HSE06 with spin-orbit coupling gives CaGeTe2 [Pm] an excess of the least direct gap over the band gap by HSE06 with spin-orbit coupling of 0.06 eV and a narrowing of HSE06's band gap by spin-orbit coupling of 0.19 eV.
HSE06 with spin-orbit coupling predicts that NaAlTe2 [I4/mcm] has an excess of the least direct gap over the band gap by HSE06 with spin-orbit coupling of 0.11 eV and a narrowing of HSE06's band gap by spin-orbit coupling of 0.11 eV.
HSE06 with spin-orbit coupling gives chalcopyrite copper indium ditelluride an excess of the least direct gap over the band gap by HSE06 with spin-orbit coupling of 0.00 eV and a narrowing of HSE06's band gap by spin-orbit coupling of 0.25 eV.
HSE06 with spin-orbit coupling gives MgHgZn2Te4 [I-42m] an excess of the least direct gap over the band gap by HSE06 with spin-orbit coupling of 0.00 eV and a narrowing of HSE06's band gap by spin-orbit coupling of 0.30 eV.